| crystal | case | functional | remark | per-cell infrared absorption intensity for light polarized normal to the surface [km/mol] |
|---|---|---|---|---|
| SiO₂(101) (α-cristobalite, 4.9 single silanols/nm²) | band of the N-H stretch of NH bonded to N and Ru (one mode per cell) at the reacting site after the step O-Ru(EtCp)* + N2H4 → O-Ru(NHNH2)* + EtCpH (earlier: Ru(EtCp)(dmpd) binds at O-H and loses dmpd as Hdmpd; dmpd = 2,4-dimethylpentadienyl), 1.6 nm² supercell | rev-vdW-DF2 | not checked against measurements; the product may have lower forms | 5.2 |
| Si(100)-(2×1), with one NH2 and one H on each dimer, and every NH2 on the same side of the row | band of the wag of NH2 bonded to Si (the lower in wavenumber of 2 such; one mode per cell) at the reacting site after the step N-H* + MoO2Cl2 → N-MoO2Cl* + HCl, 1.2 nm² cell | r2SCAN+rVV10 | not checked against measurements; the product may have lower forms | 52 |
| a-InGaZnO₄ with 6.9 surface OH sites per nm² | band of the bend of OH bonded to Ga and In (the 2nd highest in wavenumber of 4 such; one mode per cell) at the reacting site before the step O-H* + MoO2Cl2 → O-MoO2Cl* + HCl, 1.2 nm² supercell | rev-vdW-DF2 | not checked against measurements; one small patch, and a learned potential made the glass | 6.6 |
| β-Si3N4(0001) with 6.0 NH2 and 6.0 NH per nm² | band of the twist of NH2 bonded to Hf and Si (mixed with the rock of NH2 bonded to Hf and Si; the lower in wavenumber of 2 such; one mode per cell) at the reacting site before the step N-HfCl2(NH2)* + NH3 → N-HfCl(NH2)2* + HCl (earlier: HfCl4 binds at N-H and loses Cl as HCl, then NH3 replaces the grafted group's Cl with NH2, releasing HCl), 1.5 nm² cell | PBEsol | not checked against measurements | 0.3 |